{"compound": "PdFe₃Ti₄", "space_group": "P4/mmm, no. 123", "method": "DFT (r2SCAN)", "resistivity–mean free path product along the worst axis [×10⁻¹⁶ Ω m²]": 11.1, "degree of transport spin polarisation [%]": 69}
{"compound": "Mn₂LuGe₂", "space_group": "I4/mmm, no. 139", "method": "DFT (r2SCAN)", "resistivity–mean free path product along the worst axis [×10⁻¹⁶ Ω m²]": 26.3}
{"compound": "Ga₃La₂", "space_group": "Cmce, no. 64", "method": "DFT (r2SCAN)", "resistivity–mean free path product along the worst axis [×10⁻¹⁶ Ω m²]": 55.3}
{"compound": "InAuPt₂", "space_group": "I4/mmm, no. 139", "method": "DFT (r2SCAN)", "resistivity–mean free path product along the worst axis [×10⁻¹⁶ Ω m²]": 15.9}
{"compound": "CuSr₂H₆", "space_group": "I4/mmm, no. 139", "method": "DFT (r2SCAN)", "resistivity–mean free path product along the worst axis [×10⁻¹⁶ Ω m²]": 71.1}
{"compound": "BaCa2Ag9", "space_group": "R-3m", "method": "DFT (r2SCAN)", "resistivity–mean free path product along the worst axis [×10⁻¹⁶ Ω m²]": 25.2}
{"compound": "Ru₂NiZrB", "space_group": "P4/mmm, no. 123", "method": "DFT (r2SCAN)", "resistivity–mean free path product along the worst axis [×10⁻¹⁶ Ω m²]": 50.1, "degree of transport spin polarisation [%]": -52}
{"compound": "Mg5Zn3", "space_group": "I4/mcm", "method": "DFT (r2SCAN)", "resistivity–mean free path product along the worst axis [×10⁻¹⁶ Ω m²]": 13.2}
{"compound": "Sc₂LaS₄", "space_group": "Cmcm, no. 63", "method": "DFT (r2SCAN)", "resistivity–mean free path product along the worst axis [×10⁻¹⁶ Ω m²]": 80.1}
{"compound": "Pd₂Co₂Ti₃As₄", "space_group": "Pm, no. 6", "method": "DFT (r2SCAN)", "resistivity–mean free path product along the worst axis [×10⁻¹⁶ Ω m²]": 53.3, "degree of transport spin polarisation [%]": -13}
{"compound": "La2Ga3Ge2", "space_group": "C2/m", "method": "DFT (r2SCAN)", "resistivity–mean free path product along the worst axis [×10⁻¹⁶ Ω m²]": 35.7}
{"compound": "CuPt₂Mo", "space_group": "Pmmm, no. 47", "method": "DFT (r2SCAN)", "resistivity–mean free path product along the worst axis [×10⁻¹⁶ Ω m²]": 19.2}